First-principles data

formula; space group; case; method; density of electronic states g(E) within roughly 0.4 eV on either side of the Fermi level [states/eV per atom]
ZrZn3; Pm-3m; scandium replacing zirconium (ScZr), 1 in 8; optB88-vdW; 0.667
AgIn2; Fm-3m; neutral In vacancy, 24-atom cell; r²SCAN; 0.354